Simulation summary

At the DFT-r2SCAN level, YCo6P4 (P-6m2) shows an E_f of -0.7 eV atom⁻¹.
At the DFT-r2SCAN level, triclinic KMg₄(PO₄)₃ (P1̄, #2) shows an E_f of -2.8 eV atom⁻¹.
According to HSE06+D3, trigonal SrSiTeO₆ (P312, #149) has an E_f of -2.3 eV atom⁻¹.
At the r2SCANh level, Sr3GeO5 (I4cm) shows an E_f of -2.8 eV atom⁻¹.
At the r2SCAN+U level, Fe7Si4O16 (P-1) shows an E_f of -2.2 eV atom⁻¹.
According to DFT-r2SCAN, ζ-Cu₁₀Sn₃ (P6₃/m, #176) has an E_f of 0.0 eV atom⁻¹.
According to r2SCAN+rVV10, CdZn2Se3 (Cc) has an E_f of -0.8 eV atom⁻¹.
According to r2SCAN+rVV10, Sc3InO (Pm-3m) has an E_f of -1.6 eV atom⁻¹.
According to r2SCANh, tetragonal Ag₂BeSnTe₄ (I4̄2m, #121) has an E_f of -0.2 eV atom⁻¹.
At the DFT-r2SCAN level, tetragonal GdCo₄Sn₆ (I4̄2m, #121) shows an E_f of -0.1 eV atom⁻¹.
According to DFT-r2SCAN, La3BiS6 (R-3) has an E_f of -2.0 eV atom⁻¹.
At the DFT-r2SCAN level, triclinic CuMg₇In₈F₄₀ (P1̄, #2) shows an E_f of -3.1 eV atom⁻¹.
At the r2SCAN+rVV10 level, triclinic Pb₂₇PdTi₂O₃₃ (P1, #1) shows an E_f of -1.4 eV atom⁻¹.
According to DFT-r2SCAN, tetragonal Ti₃Re₂In (P4/mmm, #123) has an E_f of -0.4 eV atom⁻¹.
At the r2SCAN+D4 level, rhombohedral Sb₁₀Se₃ (R3̄m, #166) shows an E_f of -0.1 eV atom⁻¹.
According to r2SCAN+rVV10, orthorhombic Ba₂CdS₃ (Pnma, #62) has an E_f of -1.9 eV atom⁻¹.